Computed values

CsAgCrTe2 (Cccm, no. 66) | r2SCAN | ρ: 5.60 g/cm^3 | E_compound − E_competing phases: 25 meV atom⁻¹ | cohesion energy: 2.94 eV atom⁻¹
EuYBrF4 (P4/nmm, no. 129) | HSE06 | E_g (HSE06): 3.66 eV
V5GaAl2 (Pmm2, no. 25) | PBE | volume: 14.1 Å³ per atom
Na2Li2P2S6 (C2/m, no. 12) | r2SCAN | calculated electronic band gap: 3.03 eV